[DFT (r2SCAN)] chalcopyrite BeSiAs2 (1 1 0), d_slab = 15.1 Å: CBM depth below vacuum = 4.76 eV